DFT results

| compound | space group | case | functional | remark | result |
|---|---|---|---|---|---|
| Pd2LaMgGe2 | - | slab model of the (10-10) surface, about 8 Å thick (on the ordered crystal's own axes), with Ag for the outermost Pd | HISS+SOC | doubtful | density of states within about 0.2 eV of the Fermi energy 0.504 states/eV per atom |
| In2La6Sb(10-10) surface | P-62m, #189 | 22.6 Å film | HSE06 | - | density of states within about 0.2 eV of the Fermi energy 1.112 states/eV per atom |
| PtAgCu2 | R-3m | (11-20) surface, 4.1 Å film | r2SCAN | - | density of states within about 0.2 eV of the Fermi energy 0.700 states/eV per atom |
| Y2FeGa6 | - | (111) film, about 15 Å thick (on the ordered crystal's own axes), with Zn for the outermost Ga | r2SCAN | - | density of states within about 0.2 eV of the Fermi energy 0.415 states/eV per atom; spin polarization near the Fermi level -0.64 %; largest on-site spin moment 2.553 Bohr magnetons |
| FeAgO2(0 0 1) surface | C2/c, #15 | 5.0 Å film | PBEsol | - | density of states within about 0.2 eV of the Fermi energy 0.497 states/eV per atom; spin polarization near the Fermi level -90.95 %; largest on-site spin moment 2.443 Bohr magnetons |
| PuIr2Si2 | P4/nmm | (100) surface, 4.1 Å film | optB86b-vdW+SOC | not the ground state | density of states within about 0.2 eV of the Fermi energy 1.754 states/eV per atom; largest on-site spin moment 4.678 Bohr magnetons; largest orbital moment magnitude on any atom 2.727 Bohr magnetons |
| NbTaC2(1 0 0) surface | P4/nmm, #129 | 4.7 Å film | r2SCAN | - | density of states within about 0.2 eV of the Fermi energy 0.618 states/eV per atom |
| Sr2AlO4 | I4/mmm | - | HISS | - | density of states within about 0.2 eV of the Fermi energy 0.766 states/eV per atom |